formula	symmetry	system	theory	remark	result
bare TiSi2 (C54) (001)	-	tetrakis(dimethylamido)hafnium adsorbed on a full inhibitor layer of aniline (bound by aniline → C6H6N* + H*; 4.5 per nm²), less one molecule per cell,, slab cell with a surface area of 1.57 nm²	r2SCAN+rVV10	the slab has a lower form	minimum interatomic distance between C of the adsorbed molecule and H of the inhibitor layer 2.51 angstrom; height of the precursor's Hf relative to the undisturbed layer's topmost non-H atom 1.4 angstrom; net molecular charge in the adsorbed state (Bader partitioning) -0.01 e
reaction Ni(CH3CH(CH3)NC(CH2)NCH(CH3)CH3)(iPr-amd)* → Ni(iPr-amd)* + CH3CH(CH3)NC(CH2)NCH(CH3)CH3* on Si-terminated NiSi2(111)	-	iPr-amd: N,N'-diisopropylacetamidinate	harmonic transition-state theory on r2SCAN+rVV10//rev-vdW-DF2	the same calculation in rev-vdW-DF2 missed its lab check on barriers; close to its periodic image, so may depend on the cell's size	base-10 logarithm of the forward reaction rate constant in s⁻¹ at 200 °C 11.0; base-10 logarithm of the forward reaction rate constant in s⁻¹ at 300 °C 11.3; base-10 logarithm of the forward reaction rate constant in s⁻¹ at 400 °C 11.5; log10 of the reverse rate coefficient in s⁻¹ per surface site at 300 °C, for unit coverages of the reacting species -3.6
stack of α-In2Se3-type In2S3 (fourfold side down), α-In2Se3-type In2S3 (fourfold side up) and α-In2Se3-type In2S3 (fourfold side down) (bottom to top) in AbBcA BaCcB CaAbC stacking	-	stacking notation starts at the bottom, capitals mark anions	r2SCAN+rVV10	not checked against measurements	energy of the top of the valence band measured from the vacuum level on the upper side, at 0.39 of the distance from Γ to K -7.302 eV; contribution of layer 1 from the bottom to the valence band maximum 50 %; contribution of layer 2 from the bottom to the valence band maximum 50 %; contribution of layer 3 from the bottom to the valence band maximum 0.00 %; conduction band minimum at Γ relative to the top vacuum level -6.019 eV; CBM weight on layer 1 from the bottom 9 %
Si(111), with one H on each top Si atom	-	band of the Si-H stretch of SiH bonded to three Si (5 modes per cell) at the reacting site before the step Si-H* + Hf(NEtMe)4 → Si-Hf(NEtMe)3* + HNEtMe, 1.2 nm² cell	rev-vdW-DF2	-	⟨d⟩ of the stretching bonds 1.508 angstrom
VSi2	P6222	randomly placed Si vacancies, 12.2 per 100 lattice sites, or 18% of the Si sites, atoms at rest, averaged over directions	LDA + Kubo-Greenwood on PBEsol geometries	not checked against measurements; the host has few or slow carriers, so it may be off severalfold; the lattice partly rebuilt itself on relaxing; a cell changed shape, which a film might not allow	residual electrical resistivity 204 uOhm cm; concentration-normalised residual resistivity of the defects 17 μΩ cm per % of sites
amorphous Ta2O5 with 4.7×10¹⁴ OH/cm²	-	reaction O-H* + Hf(NMe2)4 → O-Hf(NMe2)3* + HNMe2 (Hf(NMe2)4 = tetrakis(dimethylamido)hafnium) at a full inhibitor layer of acetylacetone (enol) (bound by Hacac + OH* → C5H7O2* + H2O; 3.1 per nm²), less one molecule per cell,, in-plane cell area 1.27 nm², pressure of the gas 10 Pa	transition-state theory on ωB97M-V//r2SCAN+rVV10	not checked against measurements; one patch of a glass that a learned potential made; other bonds change too; the slab has a lower form; with estimated vibrations	log10 of the reverse rate constant in s⁻¹ at 250 °C 7.8; common logarithm of k_des in s⁻¹ for the volatile product at 250 °C 12.7; decadic logarithm of the reaction probability per incident molecule at 250 °C 0.0
InGaZnO4 with an amorphous structure	-	O atom (bonded to 2 In, 1 Ga and 1 Zn; 3.33 Å from the defect) at interstitial H (charge -1; as H on metal; nearest metals Ga at 1.7 Å, Zn at 1.7 Å, Zn at 2.8 Å, Ga at 3.1 Å and Zn at 3.2 Å)	HSE06 on r2SCAN geometries	such values missed their lab check; a learned potential made the glass; usually not the lowest form at this charge	¹⁷O quadrupole coupling C_Q (eQV_zz/h) 2.46 MHz
Mg substituting for one Mo atom in the first layer of the Mo(100) surface	-	-	r2SCAN+rVV10 on rescaled rev-vdW-DF2 geometries	the same calculation in rev-vdW-DF2 missed its lab check on pure metals; reference state: run without spin, though it may be magnetic	segregation energy relative to the equivalent site 4.6 Å below the surface (negative if this site is favored) -2.72 eV
gas-phase reaction ZnMe(CF3) → ZnMe + CF3	-	-	a collision-limit estimate on ωB97M(2)//PBE0-D3(BJ)	not checked against measurements	log10 of an upper bound on the high-pressure rate constant in s⁻¹ at 200 °C -16.9; log10 of an upper bound on the high-pressure rate constant in s⁻¹ at 300 °C -10.8; log10 of an upper bound on the high-pressure rate constant in s⁻¹ at 400 °C -6.5
GeAsSe	#52	Si atom occupying a Se lattice site (SiSe)	DD-RSH-CAM	-	(+2/0) transition level above the valence band 0.65 eV; (+2/0) transition level below the conduction band 1.83 eV; (0/−2) transition level above the valence band 1.86 eV; (0/−2) transition level below the conduction band 0.62 eV
otherwise H-terminated 4H-SiC(000-1)	-	reaction SiH2(g) → SiH2* (addition to dangling bonds; one Si atom bonds to the bare site) at a bare C atom, adjacent C-H group, surface supercell of 0.98 nm²	HSE06-D3(BJ)//r2SCAN+rVV10	not checked against measurements; a structure isn't fully relaxed	energy of the product relative to the separated reactants -3.61 eV
ferroelectric Pca2_1 Hf0.5Zr0.5O2(001) film sandwiched between Mo(110) electrodes under short-circuit conditions	-	8 cation planes thick, ordered alloy, bcc Mo strained to fit the film, abrupt single-domain model, polarization counted from cubic fluorite, with 1 O added for each outermost cation at its top interface, polarized away from the top interface	r2SCAN+rVV10	not checked against measurements	electric field in the film perpendicular to the interfaces (positive in the polarisation direction) -3.2 MV/cm
(Ca, Ti) co-doped layered hexagonal GaN with 25% Ca and 25% Ti on the cation sites, layers held flat	-	zero stress, one Ga24Ca12Ti12N48 special quasirandom structure (SQS)	r²SCAN	not checked against measurements	energy relative to the wurtzite phase 201.9 meV per formula unit
WSi2	I4/mmm	randomly placed interstitial H atoms, 5.8 per 100 lattice sites	PBEsol	-	density of states at the Fermi level 0.19 states/(eV atom)
Cl-atom loss on electron ionization of gaseous InCl2(AsH3) (products: InCl(AsH3)⁺ + Cl + 2 e⁻)	-	-	B2GP-PLYP-D3(BJ)//ωB97X-D3(BJ)	not checked against measurements	thermochemical threshold E_th(0 K) 10.32 eV
clean W(110) surface	-	reaction MoCl5 → MoCl4* + Cl* at a full inhibitor layer of C6H6 (bound by C6H6 → C6H5* + ½ H2; 2.7 per nm²), in-plane cell area 1.48 nm², pressure of the gas 10 Pa	transition-state theory on optB88-vdW//r2SCAN+rVV10	not checked against measurements; each molecule is taken to wait as the bound ion; from a constrained structure, not a true saddle; the adsorbed precursor is ionized, so this holds only at about one per cell; the inhibitors move aside, over an unknown barrier; the rate leaves out the wait in a deeper state, so may be far too fast; the top may be a constrained point on the way into the layer; with estimated vibrations	Arrhenius activation energy for reaction from the adsorbed state (400 °C) 1.79 eV; log10[k(400 °C)/s⁻¹] for the adsorbed precursor state reacting -0.7; lg(r_f / s⁻¹) per site, reverse reaction excluded, T = 400 °C -1.9
amorphous Al2O3 with 7.2 F/nm²	-	ligand transfer F* + AlCl(CH3)2 → Cl* + AlF(CH3)2, which hands Cl to a top Al atom (originally bonded to 2 O and 2 F), A = 1.11 nm² per surface cell	rev-vdW-DF2//r2SCAN+rVV10	r2SCAN+rVV10 missed its lab check on barriers; a higher saddle may lie on the way; one patch of a glass that a learned potential made; the surface is metastable, as it has a lower form	activation barrier relative to the adsorbed state 0.73 eV; saddle-point energy relative to the separated reactants -0.98 eV; energy barrier of the back reaction from the adsorbed products 0.05 eV; highest overall barrier between any state and a later state, with the desorption step counted 1.71 eV
titania	#136	[10-1](101) slip, slip between atomic layers separated by 0.76 Å	LDA on r2SCAN geometries	not checked against measurements; the crystal is soft or unstable, so it depends on the cell's height	unstable stacking fault energy γ_usf with in-plane relaxation also allowed 2198 mJ/m²
gaseous B(OiPr)	-	name: isopropoxoboron	ωB97M-V without VV10//ωB97X-D3(BJ)	-	permanent dipole moment 4.46 D
Ca2Pd2In	#15	r²SCAN geometry, b < c < a setting	PBEsol	-	v_F (Fermi-surface average) 5.38 ×10⁵ m/s
copper	#225	atomic sulfur adsorbed on the (111) surface, step-bound S* with 2 Cu(edge), 1 Cu(foot) and 2 Cu(terrace) as bonded neighbors, 1 S* per 7.6 Å of close-packed B step (triangular microfacet), unreconstructed vicinal (332), 11.7 Å terraces	RPBE on rescaled PBEsol geometries	not checked against measurements	ΔE vs. lowest-energy terrace site -0.14 eV
hydroxylated wurtzite ZnO(0001) with 5.6 bridging OH per nm², after adsorbing 1.8 HF per nm²	-	removal of one surface atom as H2O(g), A = 1.08 nm² per surface cell	r2SCAN+rVV10	not checked against measurements; a rebuilt layer, which a real surface needn't reach; an upper bound; the polar slab has an unscreened field	removal energy of the most easily removed site found, with surface species providing any ligands 1.40 eV
gas-phase dissociation GeMe3(OH)⁺ → GeMe2(OH) + CH3⁺	-	-	ωB97M-V//ωB97X-D3(BJ)	not checked against measurements	D(0 K) 3.98 eV
Si30C10O55H30 supercell representing OSG (SiCOH) with 1 terminal methyl per 3 Si	-	reaction Si-O + NH3 → Si-NH2 + H-O of one molecule with one Si-O bond, one bond chosen as representative, 1.62 Å long, coordination 4 O at the attacked Si and 2 Si at the leaving O, angle at that O 137°	transition-state theory on r2SCAN+rVV10	not checked against measurements; the glass is a bond-switching model; no tunnelling or back reaction	log10 prefactor (s⁻¹, incl. ZPE term, 25 °C) 12.7; log10 of the rate constant in s⁻¹ from the pre-reaction complex at 400 °C -2.4; log10 of the reaction rate per bond in s⁻¹ at 400 °C, in equilibrium with the gas at 1 bar -7.3; log10 prefactor (s⁻¹, incl. ZPE term, 400 °C) 11.9; log10 of the rate constant in s⁻¹ from the pre-reaction complex at 900 °C 3.4; log10 of the reaction rate per bond in s⁻¹ at 900 °C, in equilibrium with the gas at 1 bar -2.0